- Ga₅B₂N₇ [R3m, no. 160]: PBEsol electron effective mass 0.26 m0
- Na₃H₆TaO₇ [R3, no. 146], +1.6% equibiaxial strain in (0001): PBE electron effective mass 0.55 m0
- SnSi₃O₈ [P3m1, no. 156]: PBEsol electron effective mass 0.76 m0
- Al₃PAs₂ [Imm2, no. 44]: PBEsol (remark: doubtful) electron effective mass 0.31 m0
- SiCN₂H₅BrCl₂ [Pmm2, no. 25], at p = 1 GPa: LDA electron effective mass 0.26 m0
- Cd₂SnGeO₆ [R3, no. 146]: LDA electron effective mass 0.14 m0
- Ba₂SrTi₃O₉ [Amm2, no. 38]: PBEsol electron effective mass 0.64 m0
- CuBiPCl [P3m1]: PBE+D3(BJ) electron effective mass 0.28 m0
- AlInGa₄P₄As₂ [Cm, no. 8], -1% equibiaxial strain in (100): r²SCAN (remark: doubtful) electron effective mass 0.31 m0
- MgCdSnGeO6 [R3], -3% biaxial strain in the (0001) plane: GLLB-SC electron effective mass 0.30 m0
- BaPbZr₂O₆ [Pmm2, no. 25], -1.6% strain applied along the [001] axis: LAK electron effective mass 0.73 m0
- HgCd₃S₄ [Pm, no. 6], at p = 4.5 GPa: PBE electron effective mass 0.10 m0
- Ca₂F₃Cl [R3m, no. 160], at p = 2 GPa: PBEsol electron effective mass 0.56 m0
- α-SnCN2H5I3 [Amm2]: r²SCAN electron effective mass 0.19 m0
- PbFe2ZrO6 [R3]: PW91 (remark: doubtful) electron effective mass 7.73 m0
- SnSi7C8 [Cm], -4.5% uniaxial strain along [001], other dimensions held: LDA electron effective mass 0.35 m0
- Li₃Ag₃Cl₅Br [P3m1, no. 156]: PBEsol electron effective mass 0.35 m0
- In₄GaAlN₆ [Cm, no. 8], -3.6% strain applied along the [100] axis: PBEsol electron effective mass 0.08 m0
- InAlGa2Se6 [Cm]: LDA electron effective mass 0.16 m0
- CdLaYO₄ [I4mm, no. 107]: PBE electron effective mass 0.68 m0
- Al₃BN₄ [P-43m, no. 215]: r²SCAN electron effective mass 0.46 m0
- Ga₄TeSe₃ [P3m1, no. 156], uniaxial strain ∥ [0001]: +1%, transverse dimensions constant: r2SCAN+D3(BJ) electron effective mass 0.13 m0
- PbO, sheet: GLLB-SC electron effective mass 0.43 m0
- AsB₃O₆ [C2, no. 5]: r²SCAN electron effective mass 1.25 m0
- Pt₃HgO₆ [Cmmm, no. 65]: rSCAN electron effective mass 5.45 m0
- BaCaMn₂O₆ [P-6m2, no. 187], cell parameters taken from BaSrMn₂O₆: PBE (remark: doubtful: the gap is so narrow that the bands may be inverted) electron effective mass 0.84 m0
- Al₂SeS [P-6m2, no. 187]: PBE+D3(BJ) electron effective mass 0.81 m0
- SrAl₂ZrO₆ [P4/mmm, no. 123], at p = 6 GPa: PBEsol electron effective mass 0.58 m0
- GaAl₂N₃ [P3m1, no. 156]: PBEsol electron effective mass 0.27 m0
- Cs3Bi2Br9 [P-3m1], +1.5% uniaxial strain along [1-100]: PBE+D4 electron effective mass 0.38 m0
- KBiTi₂O₆ [P4/mmm, no. 123], cell parameters taken from KBiHf₂O₆: r²SCAN electron effective mass 0.87 m0
- B1 sodium hydride, +1.2% strain applied along the [001] axis: TPSS electron effective mass 0.48 m0